compound	space group	case	theory	remark	result
TaWMo4Al2	R-3m	-	PET-MAD-S 1.6 (machine-learned potential)	-	bulk modulus 202 GPa
(10-10) TiAl2 surface	P6_3/mmc	8.8 Å film	HSE06	doubtful: it includes the strain energy of another functional's geometry	surface energy 1.66 J/m2
Pd3Ni3In14	R3m	-	HSE06	-	density of states within about 0.4 eV of the Fermi level 0.202 states/eV per atom
Hf2PdZnGe2	Pmc2_1	Au_{Zn}, 1 in 4	HSE06	-	density of states within about 0.4 eV of the Fermi level 0.367 states/eV per atom
TiClI2	Cmcm	neutral V_{Ti}, 32-atom cell	rVV10	doubtful: the moment doesn't fit the electron count, so bands are partly filled on this k-mesh	density of states within about 0.4 eV of the Fermi level 0.702 states/eV per atom; spin polarisation near the Fermi level 9.38 %; net spin moment of the cell 0.548 μB; largest spin moment on one atom 0.356 μB
Ta2MoN3	P-6m2	-	HSE06	-	density of states within about 0.4 eV of the Fermi level 0.271 states/eV per atom
InAl3B4As8	Cm	neutral V_{As} (site 1 of 8), 48-atom cell	r2SCAN	-	mean outward shift of the defect site's first shell of neighbours -0.431 Å; largest shift of a host atom 0.619 Å
Hf5N4	R-3m	Ta_{Hf} (site 1 of 3), 1 in 20	HSE03	doubtful: the average over energy may be far from the value at the Fermi level itself, and can even change the other way	density of states within about 0.4 eV of the Fermi level 0.374 states/eV per atom